Computed values

Calculations on ZrO2 [Pca2_1] with r²SCAN yield an electronic permittivity of 5.04, a lowest optical vibration at Γ of 121 cm⁻¹ and a highest vibration at Γ, with the longitudinal shift of 792 cm⁻¹. As measured, ZrO2 (phase not stated) has an electronic permittivity of 4.8 (from refractive index squared).

With r²SCAN, we obtain for NaSbF6 [P312] an electronic permittivity of 1.90, a lowest optical vibration at Γ of 80 cm⁻¹ and a highest vibration at Γ, with the longitudinal shift of 695 cm⁻¹.

Calculations on IrSI [F-43m] with r²SCAN yield an electronic permittivity of 8.42, a lowest optical vibration at Γ of 70 cm⁻¹, a highest vibration at Γ, with the longitudinal shift of 378 cm⁻¹ and a polar coupling factor 1/ε∞ − 1/ε0 of 0.0065.

With r²SCAN, we obtain for NaAlO2 [I-42d] an electronic permittivity of 2.52, a lowest optical vibration of 142 cm⁻¹, a highest vibration at Γ, with the longitudinal shift of 917 cm⁻¹ and a polar coupling factor 1/ε∞ − 1/ε0 of 0.245.

Calculations on RbTlO2 [R-3m] with HSE yield an electronic permittivity of 4.30, a lowest optical vibration at Γ of 69 cm⁻¹ and a highest vibration at Γ, with the longitudinal shift of 449 cm⁻¹.

With r²SCAN, we obtain for TlPO3 [P-421c] an electronic permittivity of 3.41.

Calculations on LiCaYN2 [P3m1] with r²SCAN yield an electronic permittivity of 5.67.

Calculations on Bi2O2S [Cmce] with r²SCAN yield an electronic permittivity of 9.58.

With r²SCAN, we obtain for KTlTe2 [P6_3/mmc] an electronic permittivity of 6.42.

With GGA-PBEsol, we obtain for marcasite-type FeP2 [Pnnm] an electronic permittivity of 22.04, a lowest optical vibration at Γ of 210 cm⁻¹, a highest vibration at Γ, with the longitudinal shift of 507 cm⁻¹, a mean Born charge of Fe of -6.29 e and a largest principal refractive index of 5.07.

Calculations on ordered Ba0.5Sr0.5TiO3 [R3m] with r²SCAN yield an electronic permittivity of 5.38, a lowest optical vibration at Γ of 102 cm⁻¹, a highest vibration at Γ, with the longitudinal shift of 805 cm⁻¹, a lowest polar vibration of 110 cm⁻¹ and a static birefringence of 2.99. When Ba0.5Sr0.5TiO3 (alloy, Pm-3m) is measured, the electronic permittivity is 5.48 (298 K, square of refractive index, film deposited at 50% OMR, refractive index squared).

With r²SCAN, we obtain for Y2CS [R-3m] an electronic permittivity of 14.81, a lowest optical vibration at Γ of 137 cm⁻¹ and a highest vibration at Γ, with the longitudinal shift of 535 cm⁻¹.